First-principles data

[r2SCAN] Mg5Cu3 (P4/mmm): volume = 16.9 Å³ per atom
[r2SCAN+U] VCa4F10 (C2/m): volume = 13.0 Å³ per atom